Experimentally, Pb (Fm-3m) has a C11 of 48 GPa (fcc, single crystal), a C12 of 42.3 GPa (single crystal) and a C44 of 14.8 GPa (fcc, 300 K). At the r2SCAN meta-GGA level, Pb in Fm-3m shows a C11 of 51.5 GPa, a C12 of 40.8 GPa and a C44 of 17.2 GPa.

According to r2SCAN meta-GGA, intermetallic La₂Zn₂Ga in C2/m has a C11 of 88.1 GPa, a C12 of 43.2 GPa, a C13 of 25.7 GPa, a C22 of 94.6 GPa, a C23 of 30.7 GPa and a C33 of 91.9 GPa.

According to r2SCAN meta-GGA, intermetallic CrFe₃Al₂ in Cmmm has a C11 of 247 GPa, a C12 of 36.6 GPa, a C13 of 121 GPa, a C22 of 256 GPa, a C23 of 109 GPa and a C33 of 217 GPa.

At the r²SCAN+rVV10 level, C₄H₁₀N₂O₁₀Zn in C2/c shows a C46 of 2.9 GPa.

At the r2SCAN meta-GGA level, barium ruthenium fluoride (BaRuF₆) in P1̄ shows a C24 of 2.5 GPa, a C25 of 7.7 GPa, a C26 of -0.2 GPa, a C34 of 3.0 GPa, a C35 of 1.2 GPa and a C36 of 2.7 GPa.

According to r2SCAN meta-GGA, intermetallic La₄CuIn₁₂ in Im3̄m has a C11 of 98.2 GPa, a C12 of 39.3 GPa and a C44 of 33.0 GPa.

At the r2SCAN meta-GGA level, Cr2Pd6Au in Fmmm shows a C11 of 205 GPa, a C12 of 150 GPa, a C13 of 134 GPa, a C22 of 211 GPa, a C23 of 143 GPa and a C33 of 211 GPa.

At the r²SCAN+rVV10 level, silver mercury chloride (Ag₄HgCl₇) in P1̄ shows a C24 of -3.3 GPa, a C25 of 0.9 GPa, a C26 of 1.9 GPa, a C34 of 1.3 GPa, a C35 of -1.0 GPa and a C36 of 1.0 GPa.

According to r2SCAN meta-GGA, intermetallic Zn₂In₃Ga₄ in P1̄ has a C24 of -6.8 GPa, a C25 of 0.0 GPa, a C26 of 0.5 GPa, a C34 of -2.6 GPa, a C35 of 0.1 GPa and a C36 of 0.0 GPa.

According to r2SCAN meta-GGA, intermetallic Sr₃Pd₄Al₄ in Immm has a C11 of 124 GPa, a C12 of 71.6 GPa, a C13 of 45.5 GPa, a C22 of 108 GPa, a C23 of 39.7 GPa and a C33 of 129 GPa.

According to r2SCAN meta-GGA, RhHf2N2 in I4/mmm has a C11 of 471 GPa, a C12 of 198 GPa, a C13 of 137 GPa, a C33 of 541 GPa, a C44 of 116 GPa and a C66 of 213 GPa.

At the r2SCAN meta-GGA level, calcium manganese nitride (Ca₈Mn₃N₈) in C2/m shows a C44 of 51.5 GPa, a C55 of 41.6 GPa, a C66 of 48.6 GPa, a C15 of 6.0 GPa, a C25 of -4.4 GPa and a C35 of 7.6 GPa.